{"compound": "Pd (111) on a CaO (100) substrate", "method": "r2SCAN+rVV10", "shortest distance across [Å]": 2.27, "interface dipole [eV]": 2.48}
{"compound": "rhombohedral GeTe (11-20) deposited on Nd₂O₃ (01-11)", "method": "r2SCAN+rVV10 with HSE06 band edges", "remark": "4f levels left out", "valence offset (film less substrate) [eV]": 2.59, "conduction offset (film less substrate) [eV]": -1.98}